Calculated properties

compound  space group  case  theory  remark  result
cubic RuCrNb₂  Fm3̄m, no. 225  -  LDA  -  D(E) averaged from about 0.2 eV below to about 0.2 eV above E_F 0.513 states/eV per atom
Fe3Si2  R-3m  -  r²SCAN  -  D(E) averaged from about 0.2 eV below to about 0.2 eV above E_F 0.562 states/eV per atom; spin polarisation near the Fermi level -13.92 %; maximum local spin moment 2.040 μ_B
monoclinic ZnIn₂SiO₄  C2/m, no. 12  +3% (001) biaxial strain  PBEsol  -  D(E) averaged from about 0.2 eV below to about 0.2 eV above E_F 0.043 states/eV per atom; strain energy per atom 20.30 meV atom⁻¹; average in-plane normal stress (+ tensile, − compressive) 8.668 GPa
trigonal AuPdP₂  P3̄m1, no. 164  under 2 GPa pressure  r2SCAN+rVV10  -  D(E) averaged from about 0.2 eV below to about 0.2 eV above E_F 0.427 states/eV per atom; mean Fermi velocity ⟨v_F⟩ 6.348 10⁵ m/s
tetragonal ordered LaNiSn₀.₅Si₀.₅As  P4mm, no. 99  +1% (001) biaxial strain  HISS+SOC  -  D(E) averaged from about 0.2 eV below to about 0.2 eV above E_F 0.436 states/eV per atom
orthorhombic CoRu₂W  Pmm2, no. 25  in the unit cell of NbRu₂Co  SOGGA  -  D(E) averaged from about 0.2 eV below to about 0.2 eV above E_F 0.843 states/eV per atom
AuIn5  Cmmm  -  PBEsol  -  D(E) averaged from about 0.2 eV below to about 0.2 eV above E_F 0.455 states/eV per atom
orthorhombic ordered Hf₀.₂₅Ti₀.₇₅Ge  Pmmm, no. 47  in the unit cell of HfTi₃Si₄  rev-vdW-DF2  -  D(E) averaged from about 0.2 eV below to about 0.2 eV above E_F 0.479 states/eV per atom
monoclinic Cu₇Ir₃  Cm, no. 8  -  HSE06  -  D(E) averaged from about 0.2 eV below to about 0.2 eV above E_F 0.344 states/eV per atom
tetragonal CuWBa₂O₆  I4/mmm, no. 139  -  LDA  doubtful: the run may have ended in a false, metastable or unconverged electronic or spin state  D(E) averaged from about 0.2 eV below to about 0.2 eV above E_F 0.262 states/eV per atom; maximum local spin moment 0.000 μ_B
rhombohedral RhMgCa₂O₆  R3̄, no. 148  -3.6% (0001) biaxial strain  PBEsol  not the ground state  D(E) averaged from about 0.2 eV below to about 0.2 eV above E_F 0.674 states/eV per atom; maximum local spin moment 0.001 μ_B
orthorhombic W₂NbGe₂Si₄  Fmm2, no. 42  uniaxial strain ∥ [010]: -2.25%  PBEsol  -  D(E) averaged from about 0.2 eV below to about 0.2 eV above E_F 0.284 states/eV per atom; strain energy per atom 10.12 meV atom⁻¹; uniaxial stress (tension positive) -10.46 GPa